TiO2 (Pnma), (001) surface, 4.5 Å film by PBEsol → average nearest-neighbor distance 1.850 Å, z_max − z_min of the slab's atomic positions 3.224 Å, minimum nearest-neighbour distance 1.802 Å